Computed values

Q: What does rev-vdW-DF2 give for the elementary step CHCCHCCH* + O* → CHCCHCC* + OH* on Ir(100)?
A: The C-H distance in the transition state (breaking bond) is 1.33 Å, the H-O distance in the transition state (forming bond) is 1.26 Å, the magnitude of the transition state's imaginary frequency (rigid slab) is 1298 cm-1, the net Bader charge on the adsorbate in the transition state is -1.25 e and the zero-point correction to the forward barrier is -0.14 eV.

Q: What does rev-vdW-DF2 give for the bond-breaking step that turns adsorbed CH$_{3}$CH into adsorbed CH$_{3}$C plus hydrogen adatom on Si/Ti-terminated Ti$_{5}$Si$_{3}$(0001) (remark: the program warned about an electronic state)?
A: The C-H distance in the transition state (breaking bond) is 1.56 Å, the magnitude of the transition state's imaginary frequency (rigid slab) is 915 cm-1, the net Bader charge on the adsorbate in the transition state is -1.34 e and the zero-point correction to the forward barrier is -0.12 eV.

Task: estimate the rev-vdW-DF2 result for the reaction Rh(MeCp)(chd)* → Rh(cyclo[CH2CHCHCHCHCH])(MeCp)* + H* on Rh(111) precovered with 1.3 (MeCp) per nm² (1.57 nm² cell, chd: 1,3-cyclohexadiene).
Answer: C-H distance in the transition state (breaking bond) 1.49 Å, magnitude of the transition state's imaginary frequency (rigid slab) 861 cm-1, net Bader charge on the adsorbate in the transition state 0.02 e and zero-point correction to the forward barrier -0.15 eV

Q: What does rev-vdW-DF2 give for the dissociation of adsorbed CH$_{3}$CH$_{2}$OH into adsorbed CH$_{3}$CHOH and H on (CH$_{3}$)$_{3}$CN-precovered Mo(110) (2.9 (CH$_{3}$)$_{3}$CN per nm²) (supercell area of 1.75 nm²)?
A: The C-H distance in the transition state (breaking bond) is 1.51 Å, the magnitude of the transition state's imaginary frequency (rigid slab) is 1128 cm-1, the net Bader charge on the adsorbate in the transition state is -0.40 e and the zero-point correction to the forward barrier is -0.17 eV.

Q: What does rev-vdW-DF2 give for the reaction Hf(CH3O)(MeCp)2(CH3)* → Hf(CH3O)(MeCp)2(CH2)* + H* on Hf/N-terminated HfN(100)?
A: The C-H distance in the transition state (breaking bond) is 1.75 Å, the magnitude of the transition state's imaginary frequency (rigid slab) is 977 cm-1, the net Bader charge on the adsorbate in the transition state is -1.19 e and the zero-point correction to the forward barrier is -0.15 eV.

Q: What does rev-vdW-DF2 give for the surface reaction CH$_{4}$* → CH$_{3}$* + H* over Si-terminated Mo$_{3}$Si(110) with a preadsorbed CH$_{3}$ density of 7.4 per nm² (supercell area of 1.35 nm²) (remark: the layer has a lower arrangement that the search missed; the barrier may be too high, as the path starts above the reactants' lowest state; the layer rearranges into a higher form than its reference, and a lower one may exist)?
A: The C-H distance in the transition state (breaking bond) is 1.61 Å, the magnitude of the transition state's imaginary frequency (rigid slab) is 619 cm-1, the net Bader charge on the adsorbate in the transition state is -0.51 e and the zero-point correction to the forward barrier is -0.08 eV.

Q: What does rev-vdW-DF2 give for the reaction Cu(hfac)(cod)* → Cu(CF3C(O)CC(CF3)O)(cod)* + H* on Al-terminated θ-CuAl2(001) precovered with 3.8 C2H5 per nm² (1.83 nm² cell, cod: 1,5-cyclooctadiene, hfac: hexafluoroacetylacetonate) (remark: the surface itself rearranges; the layer rearranges into a higher form than its reference, and a lower one may exist)?
A: The C-H distance in the transition state (breaking bond) is 1.75 Å, the magnitude of the transition state's imaginary frequency (rigid slab) is 1068 cm-1, the net Bader charge on the adsorbate in the transition state is -3.40 e and the zero-point correction to the forward barrier is -0.23 eV.

Task: estimate the rev-vdW-DF2 result for CH$_{3}$CHO(a) → CH$_{3}$CO(a) + H(a) on the Pt(111) facet.
Answer: C-H distance in the transition state (breaking bond) 1.21 Å, magnitude of the transition state's imaginary frequency (rigid slab) 62 cm-1, net Bader charge on the adsorbate in the transition state -0.17 e and zero-point correction to the forward barrier -0.09 eV

Q: What does rev-vdW-DF2 give for the reaction Ti(N(CH3)2)2Cl2* → Ti(CH3NCH2)(N(CH3)2)Cl2* + H* on Al-terminated Al3Ti(110) precovered with 2.9 N(CH3)2 per nm² (supercell area of 1.4 nm²) (remark: the program warned about an electronic state; the layer rearranges into a higher form than its reference, and a lower one may exist)?
A: The C-H distance in the transition state (breaking bond) is 2.04 Å, the magnitude of the transition state's imaginary frequency (rigid slab) is 153 cm-1 and the zero-point correction to the forward barrier is -0.15 eV.

Task: estimate the rev-vdW-DF2 result for the reaction Pt(CH3)3(Cp)* → Pt(cyclo[CCHCHCHCH])(CH3)3* + H* on Si-terminated PtSi(011) (axes b < a < c) precovered with 5.7 I per nm² (supercell area of 1.58 nm²) (remark: the layer rearranges into a higher form than its reference, and a lower one may exist).
Answer: C-H distance in the transition state (breaking bond) 1.69 Å, magnitude of the transition state's imaginary frequency (rigid slab) 806 cm-1, net Bader charge on the adsorbate in the transition state -0.55 e and zero-point correction to the forward barrier -0.15 eV

Q: What does rev-vdW-DF2 give for the reaction Ru(acac)2(CO)2* → Ru(CH3C(O)CC(CH3)O)(acac)(CO)2* + H* on Al-terminated RuAl(100) precovered with 4.3 C2H5 per nm² (1.61 nm² cell, acac: acetylacetonate)?
A: The C-H distance in the transition state (breaking bond) is 1.52 Å, the magnitude of the transition state's imaginary frequency (rigid slab) is 1108 cm-1, the net Bader charge on the adsorbate in the transition state is -3.07 e and the zero-point correction to the forward barrier is -0.17 eV.

Task: estimate the rev-vdW-DF2 result for CH$_{2}$CCH$_{2}$(a) → CH$_{2}$CCH(a) + H(a) on the Co(0001) facet (remark: the saddle is mainly another motion than the bond's breaking).
Answer: C-H distance in the transition state (breaking bond) 1.21 Å, magnitude of the transition state's imaginary frequency (rigid slab) 115 cm-1, net Bader charge on the adsorbate in the transition state -0.67 e and zero-point correction to the forward barrier -0.07 eV